Simulation summary

HSE06+D3 run on Cu5Se3 (space group #136) finished: calculated energy band gap = 0.0 eV
r2SCAN run on ZnBeWMoN4 (space group Pm) finished: ρ = 8.82 g/cc, energy relative to competing phases = 34 meV atom⁻¹, cohesive energy (E_coh) = 5.41 eV atom⁻¹
r2SCAN run on Ga3CuCo (space group #156) finished: magnetization M = 0.0 μ_B/atom
r²SCAN+rVV10 run on In3Co3P4 (space group #1) finished: cell volume per atom = 17 Å^3/atom
r2SCAN run on TlCuCd3Zn7Co2S13 (space group Cm) finished: heat of formation = -0.8 eV atom⁻¹
PBEsol against the same mixture relaxed again run on Al4Pt7Y (space group #139), compare: mixture finished: E(compound) − E(competing-phase mixture) in PBEsol = 44 meV atom⁻¹
r²SCAN+rVV10 run on NbZrS3 (space group #8) finished: cell volume per atom = 19 Å^3/atom
r2SCAN run on SnPtO4 (space group #10) finished: cell volume per atom = 11 Å^3/atom
HSE06 run on BeCu2O4 (space group #227) finished: calculated direct gap E_g^dir = 2.15 eV
r2SCAN run on TiY2O5 (space group #12), no spin finished: heat of formation = -3.7 eV atom⁻¹
r2SCAN run on Ag4ZnS3 (space group Pca21) finished: magnetization M = 0.0 μ_B/atom
r²SCAN+rVV10 run on BiGaO3 (space group Pcca) finished: heat of formation = -1.7 eV atom⁻¹
r2SCAN run on BaFe2N2 (space group Ibam), no spin finished: cell volume per atom = 16 Å^3/atom
r2SCAN run on IrFeV2 (space group #47) (remark: the magnetic order is undecided) finished: magnetization M = 0.7 μ_B/atom
r2SCAN run on HfGaAuO3 (space group #148) finished: ρ = 7.91 g/cc, energy relative to competing phases = 284 meV atom⁻¹, cohesive energy (E_coh) = 5.75 eV atom⁻¹
r²SCAN+rVV10 run on Pt2MnAsF3 (space group #2) (remark: the magnetic order is undecided) finished: largest atom-resolved magnetic moment = 3.49 μ_B, spontaneous magnetization = 0.43 T, magnitude of the spin polarization at the Fermi level = 20 %, lowest energy among non-FM spin configurations, referenced to FM = 0.0 meV per magnetic atom
r²SCAN+U run on AlW3Mo2O12 (space group Cmmm) finished: cell volume per atom = 11 Å^3/atom
r2SCAN run on Sn3Hf5Ca (space group #139), no spin finished: cell volume per atom = 24 Å^3/atom
r²SCAN+rVV10 run on HgZn4Se5 (space group P21), (100) surface finished: specific surface energy = 0.4 J/m2
r²SCAN+rVV10 run on NiSe2 (space group R-3m) finished: calculated energy band gap = 0.0 eV
r2SCAN run on Sn3Si3Bi (space group #1) finished: ρ = 5.23 g/cc, energy relative to competing phases = 57 meV atom⁻¹, cohesive energy (E_coh) = 3.67 eV atom⁻¹
derived from diffusion Monte Carlo on cohesion (with LDA's fixed nodes) and from the RPA on formation and cohesion (on r²SCAN's orbitals) run on LiSbF6 (space group #148) finished: RPA underestimate of E_coh = 0.29 eV atom⁻¹
r2SCAN run on Sn2Ga2Ti (space group #224) finished: cell volume per atom = 23 Å^3/atom
r2SCAN run on MnCr3B8 (space group #166) finished: calculated energy band gap = 0.0 eV
r²SCAN+U run on CsFeO2 (space group C2) finished: ρ = 3.72 g/cc
derived from diffusion Monte Carlo on cohesion (with LDA's fixed nodes) and from the RPA on formation and cohesion (on r²SCAN's orbitals) run on BaB3C2N (space group #5) finished: RPA underestimate of E_coh = 0.38 eV atom⁻¹
r2SCAN run on Al5Sc3O12 (space group #230) finished: heat of formation = -3.5 eV atom⁻¹
r2SCAN run on (110)-oriented Sn3Co8Sc5 surface (space group #221) finished: specific surface energy = 1.7 J/m2
r2SCAN run on Cr7N (space group #139) finished: largest atom-resolved magnetic moment = 2.49 μ_B, spontaneous magnetization = 0.00 T, magnitude of the spin polarization at the Fermi level = 0.00 %
r2SCAN run on Sn2Al3Nb15 (space group #155) finished: calculated energy band gap = 0.0 eV
r²SCAN+rVV10 run on NbLaF7 (space group #47) finished: cell volume per atom = 17 Å^3/atom
r2SCAN run on Ga3La5Ba (space group #14) finished: largest atom-resolved magnetic moment = 0.24 μ_B, spontaneous magnetization = 0.08 T, magnitude of the spin polarization at the Fermi level = 81 %, lowest energy among non-FM spin configurations, referenced to FM = 8 meV per magnetic atom